Simulation summary

Q: What does ωB97M-V//ωB97X-D3(BJ) give for the gas-phase dissociation InCl2(hmds) → InCl(hmds) + Cl (hmds: bis(trimethylsilyl)amido) (remark: not checked against measurements)?
A: The 0 K bond dissociation energy is 3.91 eV.

Task: estimate the RPBE result for a 2-atom Pd cluster on bare cubic TaN(100), distorted (lowest form found, unreacted with the surface) (remark: the same calculation in r2SCAN+rVV10 missed its lab check; a soft, vacancy-free slab, unlike the real crystal).
Answer: energy released per atom when isolated adatoms aggregate into the cluster (positive if exothermic) 0.19 eV, energy to remove one atom from the cluster as an isolated adatom 0.38 eV and mean adsorption energy per atom relative to free atoms (positive = exothermic) 2.59 eV

Q: What does transition-state theory on PBEsol with r²SCAN+rVV10's prefactor give for a single aluminum adatom on copper (110) subjected to 3% in-plane biaxial compression (remark: not checked against measurements; the adatom is metastable, as it's lower once it enters or rearranges the surface; the prefactor is assumed, and may be tenfold off)?
A: The Γ_ex per path for adatom exchange with a surface atom at 25 °C is 2.3e+10 s⁻¹, the Γ_ex per path for adatom exchange with a surface atom at 100 °C is 7.3e+10 s⁻¹ and the Γ_ex per path for adatom exchange with a surface atom at 250 °C is 2.7e+11 s⁻¹.

Task: estimate the optB88-vdW on rev-vdW-DF2 geometries result for an ordered monolayer of the phosphonic acid C10H6F17O3P (R-PO(OH)2 → RPO3H* + ½ H2, R = 1H,1H,2H,2H-perfluorodecyl) on adsorbate-free Re(0001) surface (2.54 molecules per nm², 1 per cell) (remark: not checked against measurements; noisy by about 0.05 eV).
Answer: Φ_bare 5.26 eV

Q: What does r²SCAN with HSE06 band edges give for Gd on the Y site in YAl3N4 (Cm, No. 8) (an ordered alloy, with the pure elements as reservoirs) (remark: the guest's 4f shell is frozen; not checked against measurements)?
A: The formation energy (E_F = E_g/2) is 0.44 eV and the favored charge state for the Fermi level at the gap center is 0.00 e.

Task: estimate the binary-encounter-Bethe (BEB) theory on G0W0 levels//ωB97X-D3(BJ) result for gaseous AlH(OMe) (name: hydrido(methoxo)aluminium) (remark: not checked against measurements).
Answer: electron kinetic energy at the ionisation cross-section peak (E_peak) 68 eV

Task: estimate the harmonic transition-state theory on rev-vdW-DF2 result for the surface reaction HCOOH* → COOH* + H* over Ru(0001) at a Me-amd coverage of 3.1 per nm² (1.59 nm² cell, Me-amd: N,N'-dimethylacetamidinate) (remark: this method missed its lab check on clean surfaces' barriers; any barrier to entering the layer is left out).
Answer: log10 of the reactive sticking probability at 300 °C, assuming no blocking by the layer -3.1

Task: estimate the r²SCAN+rVV10 result for the band of the skeletal bend at N bonded to two C and two Rh (mixed with the symmetric Rh-N stretch of N bonded to two C and two Rh; rock of CH3 bonded to N; the higher in wavenumber of 2 such; one mode per cell) at the reacting site before the step NMe2* + H* → HNMe2 (earlier: HNMe2 dissociates at a bond to H) on bare rhodium (111) substrate (1.0 nm² cell) (remark: not checked against measurements).
Answer: IR intensity per cell from the dynamic dipole normal to the surface 0.0 km/mol

Task: estimate the DFT-r2SCAN result for an In atom (bonded to 6 O; 2.94 Å from the defect) at interstitial H (charge -1; as a hydroxyl; nearest metals Zn at 2.4 Å, Zn at 2.4 Å, Zn at 2.5 Å, Zn at 2.8 Å and In at 2.9 Å) in non-crystalline In–Ga–Zn oxide with [In]:[Ga]:[Zn] = 1:1:2 (remark: such values missed their lab check, which had only other elements; a learned potential made the glass; it may ionize in a larger cell; metals trap two of the electrons, and in HSE06 such forms are almost never as stable as charge +1; includes a lasting rearrangement of the glass).
Answer: indium-115 quadrupolar coupling C_Q -252 MHz and electric field gradient asymmetry parameter 0.65

Q: What does G0W0@ωB97X-D3(BJ)//ωB97X-D3(BJ) give for gaseous SiH2Ph (name: dihydrido(phenyl)silicon) (remark: not checked against measurements)?
A: The ionisation energy of occupied level 7, counted from the highest, degenerate levels grouped is 12.6 eV, the ionisation energy of occupied level 8, counted from the highest, degenerate levels grouped is 12.8 eV, the ionisation energy of occupied level 9, counted from the highest, degenerate levels grouped is 13.6 eV, the ionisation energy of occupied level 10, counted from the highest, degenerate levels grouped is 14.6 eV, the ionisation energy of occupied level 11, counted from the highest, degenerate levels grouped is 15.2 eV and the ionisation energy of occupied level 12, counted from the highest, degenerate levels grouped is 15.5 eV.

Q: What does optB88-vdW//rev-vdW-DF2 give for MoOCl4* → MoCl4* + O* on Mo(321) precovered with 10.8 NH/nm² (1.11 nm² cell) (remark: the same calculation in rev-vdW-DF2 missed its lab check on clean surfaces' barriers; the layer rearranges into a higher form than its reference, and a lower one may exist; only an estimate, as no saddle converged)?
A: The TS energy vs. gas-phase reactant is -3.22 eV.

Task: estimate the DFT-HSE06 result for N on P's site next to a vacancy of P in zinc-blende InP (F-43m) (in its lowest form at each charge).
Answer: ε(3+/+) − E_v 0.27 eV

Task: estimate the binary-encounter-Bethe (BEB) theory on G0W0 levels//ωB97X-D3(BJ) result for gaseous Si(NMe2)2(OiPr) (name: bis(dimethylamido)(isopropoxo)silicon) (remark: not checked against measurements).
Answer: electron kinetic energy at the ionisation cross-section peak (E_peak) 74 eV

Q: What does r²SCAN ΔSCF on r²SCAN+rVV10 geometries give for an Al atom (in C4H10AlO; bonded to O and C, and to 2 O of the surface) of the adsorbed product of the step O-H* + AlMe2(OiPr) → O-AlMe(OiPr)* + CH4 on TiO2(001) (anatase, hydroxylated, terminal OH at 4.7 nm⁻²) (coverage 0.78 per nm²) (remark: its lab check passed, but had no case like this; the real surface's full reconstruction is left out; its calibration, in a metal, may not carry over; the product may have lower forms)?
A: The Al 2p3/2 binding energy (referenced to the vacuum level of the adsorbate-free surface, calibrated to one measured line) is 78.75 eV.

Task: estimate the DFT-r2SCAN result for interstitial H near the interface of HfO2 on GaN(0001) (4.6 Å into the amorphous HfO2 from interface 2, the N face, (000-1), of GaN against HfO2, bonded to 1 O at charge +1, bonded to 3 Hf at charge -1) (remark: one site in one model; shallow levels aren't counted).
Answer: stable charge state at the VBM of GaN 1 e and favored charge state under n-type-limit conditions, E_F = E_C of GaN -1 e

Q: What does DFT-HSE06 give for As on the N site complexed with Mg on the Ga site in wurtzite GaN (charge 0, spin 1/2, about C3v symmetry, nucleus: Ga with 4 N at 1.93 to 2.00 Å, 4.88 Å from the atom with the most spin, mean of 3 alike) (remark: the isotropic part lacks core polarization)?
A: The A_iso(⁶⁹Ga) is -3.15 MHz and the ⁶⁹Ga anisotropic hyperfine parameter b (A∥ = a + 2b) is 2.75 MHz.

Task: estimate the PBEsol on HSE06 geometries result for Ga on Al's site next to Ge on Al's site in alpha-Al2O3 (R-3c) (charge 0, spin 1/2, about C3 symmetry, nucleus: Al with 6 O at 1.84 to 1.98 Å, 2.85 Å from the atom with the most spin, mean of 3 alike) (remark: this charge is never the stable one; the isotropic part lacks core polarization).
Answer: ²⁷Al isotropic hyperfine coupling constant -3.68 MHz and ²⁷Al dipolar hyperfine coupling b (A_∥ = a_iso + 2b) 0.43 MHz

Task: estimate the HISS result for O interstitial near the amorphous Al2O3/amorphous In3GaZn2O8 interface (6.2 Å into the amorphous In3GaZn2O8 from interface 2, bonded to 1 In + 2 O at charge +2, bonded to 2 In + 1 Zn at charge -2) (remark: one site in one model; not converged with the cell's size; the same calculation in HSE06 missed its lab check).
Answer: (+2/0) charge transition level above the VBM of amorphous In3GaZn2O8 1.52 eV

Q: What does DFT-r2SCAN give for an O atom (bonded to 1 In, 2 Ga and 1 Zn; 3.27 Å from the defect) at an O vacancy holding one H (charge -1; as H on metal; the missing O was bonded to 1 In, 1 Ga and 2 Zn; nearest metals Zn at 1.3 Å, Ga at 1.9 Å, Zn at 1.9 Å, In at 2.6 Å and Ga at 3.2 Å) in amorphous InGaZnO4 quenched at 3 K/ps (remark: not checked against measurements; a learned potential made the glass; it may ionize in a larger cell; metals trap two of the electrons, and in HSE06 such forms are almost never as stable as charge +1; without the cell's charged background, about 0.2 eV higher per unit of positive charge; with the core hole its sign may differ)?
A: The initial-state chemical shift of the O 1s binding energy from its mean in the defect-free film is 0.41 eV and the ΔE_B(O 1s, initial state) with respect to the same site in the defect-free cell is -0.06 eV.

Q: What does ωB97M-V//r²SCAN+rVV10 give for HfCp(NMe2)3 adsorbed on bare GaAs(110) (coverage 0.74 per nm², intact) (remark: the same calculation in r2SCAN+rVV10 missed its lab check)?
A: The adsorption energy E_ads (negative = exothermic) is -1.62 eV.

Q: What does RPBE//rev-vdW-DF2 give for SiF3N(CH3)2 adsorbed on Co/Si-terminated CoSi2(110) (remark: the same calculation in rev-vdW-DF2 missed its lab check)?
A: The E_ads (negative if bound) is 0.40 eV and the formation energy relative to CH4(g), NH3(g), SiH4(g), HF(g) and H2(g) is -1.24 eV.

Q: What does harmonic transition-state theory on rev-vdW-DF2 give for the reaction Al(N(CH3)2)* → Al* + N(CH3)2* on Al/Rh-terminated RhAl(110) precovered with 15.8 Al per nm² (1.01 nm² cell) (remark: this method missed its lab check on clean surfaces' barriers; the surface itself rearranges)?
A: The 200 °C forward rate constant, log10(k/s⁻¹) is 8.6, the 300 °C forward rate constant, log10(k/s⁻¹) is 9.5, the 400 °C forward rate constant, log10(k/s⁻¹) is 10.1 and the log10 of the reverse rate constant in s⁻¹ at 300 °C, per site at unit coverages is 12.4.

Task: estimate the r²SCAN on HSE06 geometries result for C on the O site complexed with Sc on the Hf site in monoclinic HfO2 (P21/c, No. 14) (charge 0, spin 1/2, on the O site with 3 Hf at a mean 2.08 Å, about C1 symmetry, nucleus: O with 4 Hf at 2.11 to 2.27 Å, 2.55 Å from the atom with the most spin).
Answer: ∫(ρ↑ − ρ↓) dV over the atom's Voronoi cell 0.031 electrons

Task: estimate the RPBE//rev-vdW-DF2 result for the reaction Ti(C6H6)2(g) + 3 AlH3(N(CH3)3)(g) → Al3Ti(s) + C6H6(g) + 3 N(CH3)3(g) + CH3CH2CH3(g) + 5/4 C2H4(g) + 1/2 CH4(g) (remark: this method missed its lab check, putting depositions too far uphill).
Answer: electronic reaction energy ΔE_r -4.99 eV, ΔG at 200 °C with each gas at 1 bar -6.24 eV, ΔG at 300 °C with each gas at 1 bar -6.62 eV and ΔG at 400 °C with each gas at 1 bar -6.99 eV